We ran DFT-r2SCAN on Cd on the Zn site in Zn3Pd2Sc (P6/mmm) (substituted fraction x = 1/18) and found that its cell length a is 5.092 Å, its c lattice constant is 4.320 Å, its average distance from the dopant site to its 8 nearest neighbors is 2.675 Å and its volumetric strain based on volume per atom is 1.279 %.
When a sheet of HfSnPtSe6 (Cm) (1 layer) is calculated with DFT (LDA), the electron affinity (EA) is 5.05 eV.
We ran DFT-r2SCAN on Cu4Pt3Pd (Im-3m) and found that its formation energy is -0.13 eV per atom.
When a neutral Hg-on-S antisite (site 1 of 4) in Cd6HgS4Se3 (R3m) (42-atom cell, from the pure elements) is calculated with DFT-PBEsol (remark: doubtful), the defect formation energy is 3.19 eV.
When CrInBF6 (P1) is calculated with PBEsol+DMFT, the largest paramagnetic-state d-shell local moment at long times is 3.890 μ_B and the highest instantaneous on-site magnetic moment of the d electrons is 3.921 μ_B.
When a CuKFCl2(100) slab (I4/mcm) (film 3.5 angstroms in thickness) is calculated with PBEsol+DMFT, the largest paramagnetic-state d-shell local moment at long times is 0.874 μ_B and the highest instantaneous on-site magnetic moment of the d electrons is 0.945 μ_B.
When a nanosheet of ordered WS1.5Se0.5 (Pc) (2-layer slab) is calculated with r²SCAN+D3(BJ) (remark: doubtful), the electron affinity (EA) is 3.65 eV.
We ran DFT-r2SCAN on a neutral Co-on-Ni antisite in NiCo2Ti (P4/mmm) (cell size N_atoms = 32) (remark: doubtful) and found that its average displacement of first-nearest-neighbor atoms away from the defect site is -0.003 Å and its largest displacement of a host atom is 0.033 Å.
We ran DFT-HSE06 on In on the Si site (site 2 of 3) in Ir3TiLa2Si4 (C222) (substituted fraction x = 1/12) and found that its mean density of states in a window of roughly ±0.4 eV centred on EF is 0.510 states/eV per atom.
We ran DFT-HSE06 on a CuZr4Sc(110) slab (P4/mmm) (film 8.9 angstroms in thickness) and found that its work function Φ is 3.45 eV.
We ran BEEF-vdW on Sn on the As site (9-fold site) in MoHfAs (P31m) (substituted fraction x = 1/9) (remark: doubtful: it includes the strain energy of another functional's geometry) and found that its substitutional energy is 1.83 eV.
When a neutral Zn monovacancy (site 1 of 2) in ordered Cd0.25Zn0.75Se (Pmm2) (32 atoms per supercell, pure elements as reference) is calculated with DFT (LDA) (remark: doubtful: it includes the strain energy of another functional's geometry), the defect formation energy is 3.44 eV.
When the (110) surface of ScNiSn (F-43m) (6.5 Å film) is calculated with PBEsol+DMFT, the largest paramagnetic-state d-shell local moment at long times is 0.066 μ_B, the highest instantaneous on-site magnetic moment of the d electrons is 0.989 μ_B and the m*/m_band is 1.089.
When a Sn2Au9Ca3(010) slab (C2/m) (film 10.4 angstroms in thickness) is calculated with DFT-PBEsol, the surface formation energy is 0.98 J/m².
When Cd on the Al site (site 6 of 7) in ordered Ga0.125Al0.875P0.375As0.625 (Pm) (substituted fraction x = 1/14) is calculated with DFT (LDA), the computed width of the largest electronic gap close to EF is 1.034 eV and the computed occupied-unoccupied gap is 0.000 eV.
We ran DFT (LDA) on a neutral Br interstitial in Sr2H2BrI (P4mm) (24-atom cell, from the pure elements) (remark: doubtful: it includes the strain energy of another functional's geometry) and found that its defect formation energy is -0.38 eV.
We ran WC on a CrCuS2(11-20) slab (R3m) (film 6.9 angstroms in thickness) (remark: doubtful: it includes the strain energy of another functional's geometry) and found that its surface formation energy is 0.84 J/m².
When Zn2IrSr (R-3m) is calculated with SevenNet-0 (machine-learned potential), the elastic stiffness constant C44 is 16.30 GPa, the polycrystalline Poisson's ratio ν (Hill average) is 0.396, the longitudinal sound velocity vl (polycrystalline) is 3.337 km/s, the vt (polycrystal) is 1.387 km/s and the elastic-constant Debye temperature TD is 169.2 K.
When a Ti4CN3(010) slab (P2/c) (film 12.0 angstroms in thickness) is calculated with r²SCAN+D3(BJ), the mean density of states in a window of roughly ±0.2 eV centred on EF is 0.385 states/eV per atom.
When a Ni4Pt3(11-20) slab (R-3m) (film 5.3 angstroms in thickness) is calculated with DFT-r2SCAN, the computed bandgap energy is 0.00 eV.
We ran DFT-r2SCAN on Pb substituting for Si in chalcopyrite ZnSiP2 (I-42d) (1 in 8) and found that its cell length a is 5.416 Å, its c lattice constant is 10.60 Å, its average distance from the dopant site to its 4 nearest neighbors is 2.542 Å and its volumetric strain based on volume per atom is 2.969 %.
We ran DFT-r2SCAN on a slab model of the (100) surface of FeRuTi6 (thickness ≈ 11 Å, indexed as {110} in the underlying tetragonal cell, Mn substituted for the outermost Fe) and found that its mean density of states in a window of roughly ±0.2 eV centred on EF is 1.105 states/eV per atom.
When an Ag3Pd(100) slab (Pmmn) (film 11.6 angstroms in thickness) is calculated with BLYP, the surface formation energy is 0.63 J/m².
When a ScSe(11-20) slab (P-6m2) (film 5.4 angstroms in thickness) is calculated with rMS-RPBEl (remark: doubtful: it includes the strain energy of another functional's geometry), the surface formation energy is 0.75 J/m².
When a ZrLu2O5(001) slab (Cmcm) (film 10.7 angstroms in thickness) is calculated with DFT-PBEsol, the electron affinity (EA) is 1.39 eV.
When Cr substituting for Fe in FeCo2NiB4 (Pm) (1 in 4) is calculated with DFT-PBEsol, the mean density of states in a window of roughly ±0.4 eV centred on EF is 0.459 states/eV per atom.
When Al on the Ni site in Ni2NbSi2 (I4/mmm) (substituted fraction x = 1/10) is calculated with DFT-HSE06, the mean density of states in a window of roughly ±0.4 eV centred on EF is 0.254 states/eV per atom.
We ran HISS+SOC on the (110) surface of CdSiP2 (I-42d) (10.0 Å film) and found that its ionization potential is 6.16 eV.
When Ru on the Ir site in Ir3MnLa2 (R-3m) (substituted fraction x = 1/12) is calculated with DFT-PBEsol, the substitutional energy is 0.97 eV.
When the (110) surface of Al2CO (I-42d) (7.8 Å film) is calculated with DFT (LDA), the computed bandgap energy is 1.03 eV.
When Bi on the Ni site in B2 MnNi (Pm-3m) (x_Bi = 6.25%) is calculated with DFT-PBEsol, the cell length a is 2.901 Å, the average distance from the dopant site to its 8 nearest neighbors is 2.648 Å and the volumetric strain based on volume per atom is 3.441 %.
We ran DFT-r2SCAN on the (11-20) surface of V4AuAlC2 (P-6m2) (4.3 Å film) and found that its mean density of states in a window of roughly ±0.2 eV centred on EF is 0.541 states/eV per atom.